First-principles data

tetragonal CuCsC2 (P4/mmm); RPA@r²SCAN; ΔEf: 0.18 eV per atom
Sc2SeP (R-3m); HSE06 hybrid DFT; ΔEf: -1.83 eV per atom
rhombohedral CrRbSe2 (R3m); PET-OMat-S (machine-learned potential); ΔEf: -0.68 eV per atom
monoclinic Tl3Ag3Te4Se2 (C2/m); PET-MAD-S 1.6 (machine-learned potential); ΔEf: -0.17 eV per atom
hexagonal AuPt5 (P-62m); HSE06 hybrid DFT; ΔEf: 0.11 eV per atom
NiGe2 (Fm-3m); rSCAN; ΔEf: -0.11 eV per atom
trigonal SnZrS3Te (P3m1); r²SCAN+rVV10; ΔEf: -1.02 eV per atom
hexagonal SnAlSr (P-6m2); DFT (PBEsol); ΔEf: -0.44 eV per atom
CdSc3N (Pm-3m); r2SCAN meta-GGA; ΔEf: -1.14 eV per atom
monoclinic ordered In0.25Ga0.75P0.5Sb0.5 (Pm); SevenNet-l3i5 (machine-learned potential); ΔEf: -0.19 eV per atom
orthorhombic IrCu2 (Cmcm); vdW-DF3-opt1 (remark: doubtful: it includes the strain energy of another functional's geometry); ΔEf: 0.15 eV per atom
tetragonal Ni2HfSi2 (I4/mmm); r²SCAN+rVV10; ΔEf: -0.79 eV per atom
trigonal Al3NiTi2 (P3m1); PET-OMat-S (machine-learned potential); ΔEf: -0.20 eV per atom
monoclinic ordered Cd0.25Zn0.75Se0.5S0.25Te0.25 (Cm); optB86b-vdW (remark: doubtful: it includes the strain energy of another functional's geometry); ΔEf: -0.57 eV per atom
monoclinic AlHg2AgSe2S2 (Cm); r²SCAN+SOC; ΔEf: -0.49 eV per atom
K2Li2HfSe4 (C2/m); WC; ΔEf: -1.32 eV per atom
orthorhombic Os2YLaGe2Si4 (Amm2); DFT (PBEsol); ΔEf: -0.63 eV per atom
MgLa (P4/nmm); DFT (PBEsol); ΔEf: -0.02 eV per atom [measured: MgLa (β-brass type, Pm-3m): formation enthalpy = -24.3 kJ/mol (292 K)]
Y3Ga (P4/mmm); HSE06 hybrid DFT (remark: doubtful: it includes the strain energy of another functional's geometry); ΔEf: -0.33 eV per atom
monoclinic SrAs2 (P2_1/m); r2SCAN meta-GGA; ΔEf: -0.91 eV per atom
monoclinic ordered Cs1.5Rb0.5AuP (Pm); HSE06 hybrid DFT; ΔEf: -0.48 eV per atom
orthorhombic TiCaN2 (Pmmn); PBEsol+SOC (remark: doubtful: it includes the strain energy of another functional's geometry); ΔEf: -1.55 eV per atom
HfCuAl5 (P4/mmm); PET-OMat-S (machine-learned potential); ΔEf: -0.24 eV per atom
WPt4Al3 (P4/mmm); r²SCAN-L; ΔEf: -0.67 eV per atom